Calculated properties

interstitial H in the subsurface of Si-terminated PtSi(011), axes b < a < c, 1.3 H atoms/nm², most stable site 2.37 to 4.73 Å deep / rev-vdW-DF2 (remark: this method missed its lab check on pure metals; reference state: run without spin, though it may be magnetic) / energy with respect to surface-adsorbed H 2.02 eV
Mg-doped Σ11 (332)[11̄0] symmetric tilt grain boundary in bcc Mo, one solute atom per 0.93 nm² / PBEsol (remark: the same calculation in r2SCAN missed its lab check) / lowest segregation energy, referenced to a substitutional site in bulk Mo (negative values favour segregation) -0.26 eV